DFT results

formula & system & functional & remark & isotropic HFCC of ²⁹Si [MHz] & ²⁹Si dipolar hyperfine coupling T (A∥ = a_iso + 2T) [MHz] \\
\hline
silicon (Si) & Tiᵢ defect, charge 0, spin 1, about C3v symmetry, nucleus: Si with 4 Si at 2.33 to 2.36 Å, 4.8 Å from the atom with the most spin, mean of 3 alike & r²SCAN on HSE06 geometries & the ground state is unsure; the isotropic part lacks core polarization & -15.1 & -0.47 \\